Compound; Case; Method; Remark; Result
α-cristobalite SiO2(101) with single silanols (one OH per surface Si) at 4.9 per nm²; "reaction O-Ni(iPr-amd)* + H2O + H2O → O-Ni(OH)* + HiPr-amd + H2O (co-reactant's ligand exchange; following O-H* + Ni(iPr-amd)2 → O-Ni(iPr-amd)* + HiPr-amd; the grafted Ni is bonded to one O and one OH of the surface; iPr-amd = N,N'-diisopropylacetamidinato), lateral cell area of 1.63 nm²"; r2SCAN+rVV10; "not checked against measurements; the reference surface isn't in its lowest form; the reference surface relaxed to a lower form"; "co-adsorption energy of both molecules before reaction (negative if bound) -1.81 eV; reaction energy (from the separated reactants to the separated products) 0.65 eV; reaction energy (from the separated reactants to the adsorbed products, before desorption) -1.44 eV; desorption energy of both gaseous products 2.09 eV"
(0001) β-Si3N4 bearing 6.0 Si-H bonds and 6.0 NH groups per nm²; etch step (*N)2(*NH)SiH + HF(g) + HF(g) → (*N)2SiHF···*NH2 + HF(g) (HF adding across the Si-N back bond (to *NH), with a second HF as the proton's relay), 1.50 nm² slab model; HSE06-D3(BJ)//r2SCAN+rVV10 with a CCSD(T) cluster correction; not checked against measurements; "co-adsorption energy of both molecules before reaction (negative if bound) -0.80 eV; reaction energy (from the separated reactants to the separated products) 0.11 eV; reaction energy (from the separated reactants to the adsorbed products, before desorption) -0.31 eV; desorption energy of the gaseous product 0.43 eV"